Task: estimate the ωB97M-V//ωB97X-D3(BJ) result for the gas-phase dissociation GaH2Ph⁻ → GaH2⁻ + Ph (remark: not checked against measurements).
Answer: reaction energy for dissociation at 0 K 2.89 eV

Q: What does LAK on r²SCAN geometries give for a Zn atom (bonded to 4 O; 3.22 Å from the defect) at an O vacancy holding two H (charge +2; as one H on metal and a hydroxyl; the missing O was bonded to 1 In and 3 Zn; nearest metals Zn at 2.0 Å, Zn at 2.0 Å, In at 2.1 Å, Zn at 2.4 Å and Zn at 3.6 Å) in amorphous 1:1:2 indium-gallium-zinc oxide (remark: such values missed their lab check; a learned potential made the glass)?
A: The ⁶⁷Zn NMR quadrupolar coupling parameter C_Q is -18.8 MHz.

Task: estimate the r²SCAN+rVV10 result for the ligand transfer F* + HI → I* + HF, which hands I to a top Al atom (originally bonded to 3 O and 3 F) on fluorinated α-Al$_{2}$O$_{3}$(0001) with 15.3×10¹⁴ F/cm² (1.37 nm^2 surface supercell).
Answer: iodine-aluminum distance in the transition-state geometry, for the bond that forms 2.87 Å, hydrogen-fluorine distance in the transition-state geometry, for the bond that forms 0.96 Å, r(H-I) at the TS, bond broken 2.09 Å, F-Al distance at the transition state, a bond that the reaction breaks, shorter of two 3.16 Å, F-Al distance at the transition state, a bond that the reaction breaks, longer of two 3.31 Å and ω$_{imag}$ at the TS, lower bound on its absolute value 132 cm^-1

Task: estimate the r²SCAN+rVV10 result for the band of the Si-I stretch of I bonded to Si (mixed with the skeletal bend at SiH2 bonded to I and N; one mode per cell) at the reacting site after the step N-H* + SiH2I2 → N-SiH2I* + HI on β-Si3N4(0001) with 6.0 NH2 and 6.0 NH per nm² (1.5 nm² cell) (remark: the product may have lower forms; less sure, as it couples to atoms that were held).
Answer: contribution of the assigned motion to the band 56 %

Q: What does r²SCAN+rVV10 give for H$_{2}$S on AlN(10$\bar{1}$0) with full OH coverage of the top Al atoms and full H coverage of the top N atoms (one per atom) (molecular adsorption, coverage 1.08 nm⁻²) (remark: the surface is metastable, as it has a lower form)?
A: The S-H(ads)···O hydrogen bond length (shortest, H···O) is 1.98 Å and the largest change in S-H bond length on adsorption is 0.020 Å.

Q: What does r²SCAN+rVV10 give for wurtzite GaN with Ca on 4.17% of the cation sites and Zr on 4.17% of the cation sites (stress-free, one quasi-random Ga44Ca2Zr2N48 cell, uniform polarization reversal through the layered hexagonal structure)?
A: The transition-state volume per cation is 22.81 Å^3, the c/a ratio in the transition-state geometry is 1.399 and the calculated VBM–CBM gap (at the transition state) is 1.80 eV.

Task: estimate the r²SCAN result for substitutional P on Al sites at the RuAl(110)/TiN(111) interface (Ti-terminated TiN) (solute coverage 1 atom per 1.64 nm², 13:21 coincidence cell, 11.3° rotation, TiN strained 1.7% and -1.2%) (remark: not checked against measurements; an idealized interface, with no sites tried inside the TiN).
Answer: solute segregation energy to the energetically preferred site from a substitutional site in bulk RuAl (negative if bound) -0.71 eV

Q: What does PBEsol on r²SCAN geometries give for Ti on Ru's site in amorphous Ru70Ta30 (mean over sites) (remark: not checked against measurements; a learned potential made the glass; only 2 sites gave a value; sites were chosen for an easy hop of the host's atom)?
A: The impurity–vacancy binding energy with a neighboring V_Ru (positive values mean attraction) is 0.28 eV and the vacancy exchange barrier with a neighboring Ru vacancy is 0.21 eV.